DFT results

[r²SCAN] ordered GaAs₀.₈₇₅P₀.₁₂₅ (F4̄3m), neutral P vacancy, P-rich: formation energy before geometry optimization = 4.21 eV, change in net magnetisation = 0.9 μB
[r²SCAN] kappa-phase Zr₉Mo₄Ni, neutral Zr vacancy, Wyckoff site 12k, x = 0.2, y = 0.4, z = 0.06, zirconium-rich growth (remark: ends as Ni on Zr's site beside a vacancy of Ni): formation energy before geometry optimization = 3.85 eV, change in net magnetisation = 0.0 μB
[r²SCAN] Fe7Co (I4/mmm), neutral Co vacancy, Co-rich: formation energy before geometry optimization = 2.96 eV, change in net magnetisation = -1 μB
[r²SCAN] Lu₆Ge₄O₁₇ (P2/c), neutral O vacancy, Wyckoff position 2e at (0, 0.53, 0.25), O-rich limit: formation energy before geometry optimization = 4.60 eV, change in net magnetisation = 0.0 μB
[r²SCAN] orthorhombic inverse perovskite Ca₃SiO (Pnma), neutral Si vacancy, Si-rich: formation energy before geometry optimization = 3.55 eV
[r²SCAN] rock-salt magnesium selenide (Fm3̄m), neutral Se vacancy, Se-rich: formation energy before geometry optimization = 4.58 eV, change in net magnetisation = 0.0 μB
[r²SCAN] LaRuSi (P4/nmm), neutral Ru vacancy, Ru-rich: formation energy before geometry optimization = 2.52 eV, change in net magnetisation = 0.0 μB
[r²SCAN] Ga₄SnO₈ (C2/m), neutral O vacancy, O-rich chemical potentials, position 4i, (x, y, z) = (0.1, 0, 0.68): formation energy before geometry optimization = 5.11 eV, change in net magnetisation = 0.0 μB
[r²SCAN] alpha-diterbium trisulfide, neutral S vacancy, Wyckoff position 4c at (0.27, 0.25, 0.2), S-rich limit: formation energy before geometry optimization = 3.59 eV, change in total magnetization ΔM (4f moments not counted) = 0.0 μB
[r²SCAN] Cr2AlC MAX phase (P63/mmc), neutral Al vacancy, Al-rich: formation energy before geometry optimization = 2.86 eV, change in net magnetisation = 0.8 μB
[r²SCAN] Ba₈HfTi₇O₂₄ (I4mm), neutral Ti vacancy, Wyckoff position 4b (0, 0.5, 0.38), in the Ti-rich limit: formation energy before geometry optimization = 17.02 eV, change in net magnetisation = 2 μB
[r²SCAN] Sr₄Ga₂O₇ (P2₁/c), neutral O vacancy, Wyckoff position 4e at (0.5, 0.68, 0.67), O-rich limit: formation energy before geometry optimization = 5.07 eV, change in net magnetisation = 0.0 μB
[r²SCAN] Ni₂ZrSb (P6₃/mmc), neutral Zr vacancy, Zr-rich: formation energy before geometry optimization = 4.10 eV, change in net magnetisation = 0.0 μB
[r²SCAN] Ca₂Rh (Fm3̄m), neutral Ca vacancy, Ca-rich: formation energy before geometry optimization = 2.54 eV, change in net magnetisation = 0.1 μB
[r2SCAN+rVV10] BiIn₂S₄ (P4/nnc), neutral Bi vacancy, Bi-rich: formation energy before geometry optimization = 4.20 eV
[r²SCAN] CdAl₄P₄Se (R3m), neutral P vacancy, 3a site (0, 0, 0.05), P-rich conditions: formation energy before geometry optimization = 4.83 eV, change in net magnetisation = 1 μB